Within r²SCAN, CuNiCo (P3m1) is found to have a L* of 86, a redness (a*) of 0.00, a CIELAB b* of 5 and a C*$_{ab}$ of 5. TbPr$_{2}$K$_{3}$Se$_{6}$ (C2/m) was studied in r2SCAN+rVV10 shifted to the HSE06 gap, where its n(589 nm, E ⊥ ab) equals 2.32, its RI at 589 nm (along b) equals 2.51 and its refractive index n along [100] at λ = 589 nm equals 2.51. Within r²SCAN, PuY$_{2}$CeP$_{4}$ (P2/m) is found to have a density of states at the Fermi energy including spin-orbit interaction of 0.59 per eV per atom. Within r²SCAN, Bi$_{2}$Ni$_{4}$ZrHf$_{2}$Sb$_{2}$ (I$\bar{4}$2m) is found to have a calculated smallest same-k valence-to-conduction gap with SOC of 0.94 eV.